Q: What does DFT (PBEsol) give for In_Sb in Sr2PtNSb (#123) (1 in every 6 substituted)?
A: The substitution energy is 1.23 eV.

Q: What does DFT-LDA give for CrSeBr (P3m1)?
A: The incompressibility is 34 GPa.

Q: What does BEEF-vdW give for Ag2ZnAsS4 (#82) (remark: doubtful: it includes the strain energy of another functional's geometry)?
A: The enthalpy of formation is -0.23 eV atom⁻¹.

Q: What does r2SCAN meta-GGA give for N_i (q = 0) in TiPdIn (#194) (supercell of 36 atoms)?
A: The DOS within ~0.4 eV of EF is 0.636 states/eV per atom.

Q: What does SCAN give for ordered GaTe0.25S0.75 (#8)?
A: The theoretical energy gap is 1.56 eV.

Q: What does r2SCAN meta-GGA give for BaRhZn2 (11-20) (#160) (4.4 Å slab) (remark: doubtful)?
A: The workfunction is 2.72 eV.

Q: What does HSE06 hybrid DFT give for TaSi (001) (#198) (10.0 Å slab)?
A: The workfunction is 4.06 eV.

Q: What does r2SCAN meta-GGA give for Ru_Co (site 4 of 4) in FeCo7Pt8 (#12) (1 in every 21 substituted)?
A: The length of lattice vector a is 8.395 Å, the b is 3.806 Å, the length of lattice vector c is 13.64 Å, the average distance from the dopant site to its 12 nearest neighbors is 2.688 Å and the volumetric strain based on volume per atom is 0.827 %.